{"compound": "monoclinic HfO2", "space_group": "P21/c", "system": "Al on Hf's site next to Ta on Hf's site, in its lowest form at each charge", "method": "HSE06", "remark": "the pair may not be bound; not checked against measurements", "relaxation volume (charge -2, Fermi level at the valence band top) [Å³]": -2.7, "relaxation volume (charge -2, Fermi level at the conduction band bottom) [Å³]": -2.8}
{"compound": "alpha-Al2O3", "space_group": "R-3c", "system": "C on Al's site next to Mg on Al's site, charge +3, spin 3/2, about C1 symmetry, nucleus: Mg with 6 O at 1.94 to 2.11 Å, part of the defect, 3.57 Å from the atom with the most spin", "method": "r2SCAN on HSE06 geometries", "remark": "the ground state is unsure", "quadrupole coupling eQVzz/h of ²⁵Mg [MHz]": 10.7, "net spin on the atom (in its Voronoi cell) [electrons]": 0.000}